Formula  Case  Theory  Remark  Result
β-Si3N4(0001) surface with 6.0 OH and 6.0 NH groups per nm²  C atom (bonded to 3 H and C; 1.8 Å above the adsorbate-free surface's top heavy atom; one of 2 alike) of intact adsorbed GaEt3, surface coverage 0.67 nm⁻²  r²SCAN+rVV10  the surface is metastable, as it has a lower form  shortest bond length C-H 1.09 Å; longest bond length C-H 1.10 Å; bond length C-C 1.53 Å
pristine monoclinic HfO2(001)  C atom (bonded to 3 H and Al; one of 2 alike) of intact adsorbed AlMe2Cl, surface coverage 0.95 nm⁻²  r²SCAN+rVV10  the surface is metastable, as it has a lower form; a bond of the surface opens  shortest bond length C-H 1.09 Å; longest bond length C-H 1.10 Å; bond length C-Al 1.94 Å; height above the adsorbate-free surface's top heavy atom 3.0 Å
bare (010) β-Ga2O3  C atom (in C2H5Zn; bonded to 2 H, C and Zn) of reacted ZnEt2 (split into C2H5Zn (on Ga and O) and C2H5 (on Ga)), surface coverage 0.73 nm⁻²  r²SCAN+rVV10  the surface is metastable, as it has a lower form; other products may be lower  shortest bond length C-H 1.10 Å; longest bond length C-H 1.11 Å; bond length C-C 1.53 Å; bond length C-Zn 1.99 Å; height above the adsorbate-free surface's top heavy atom 2.1 Å
clean Ta(110)  C atom (bonded to 3 H and Si; one of 2 alike) of intact adsorbed SiMe2(NMe2)2, surface coverage 0.81 nm⁻²  r²SCAN+rVV10  at best metastable, as a reacted form is lower  shortest bond length C-H 1.09 Å; longest bond length C-H 1.10 Å; bond length C-Si 1.86 Å; height above the adsorbate-free surface's top heavy atom 3.5 Å
hydroxylated wurtzite ZnO(0001), with 5.6 bridging OH per nm²  C atom (in C8H21N2Sn; bonded to 3 H and C; one of 3 alike) of the adsorbed product of the step O-H* + Sn(tBu)(NMe2)3 → O-Sn(tBu)(NMe2)2* + HNMe2, coverage 0.92 per nm²  r²SCAN+rVV10  the slab has an unscreened polarization field; the product may have lower forms  shortest bond length C-H 1.09 Å; longest bond length C-H 1.10 Å; bond length C-C 1.53 Å; height above the adsorbate-free surface's top heavy atom 4.2 Å
amorphous InGaZnO4 with 6.9 OH per nm²  C atom (in C4H13HfN2O; bonded to 3 H and N; one of 4 alike) of the adsorbed product of the step O-Hf(NMe2)3* + H2O → O-Hf(NMe2)2(OH)* + HNMe2 (earlier: Hf(NMe2)4 binds at O-H and loses NMe2 as HNMe2), coverage 0.86 per nm²  r²SCAN+rVV10  one small patch, and a learned potential made the glass; the surface is metastable, as it has a lower form; the product may have lower forms  shortest bond length C-H 1.09 Å; longest bond length C-H 1.10 Å; bond length C-N 1.45 Å; height above the adsorbate-free surface's top heavy atom 2.8 Å
bare TiN(100)  C atom (bonded to 3 H and N; one of 4 alike) of intact adsorbed Hf(NEtMe)4, coverage 0.56 per nm²  r²SCAN+rVV10  -  shortest bond length C-H 1.09 Å; longest bond length C-H 1.10 Å; bond length C-N 1.47 Å; height above the adsorbate-free surface's top heavy atom 2.9 Å
bare MgO(100)  C atom (bonded to 3 H and Al; one of 2 alike) of intact adsorbed AlMe2(OiPr), coverage 0.71 per nm²  r²SCAN+rVV10  -  shortest bond length C-H 1.09 Å; longest bond length C-H 1.10 Å; bond length C-Al 1.98 Å; height above the adsorbate-free surface's top heavy atom 2.9 Å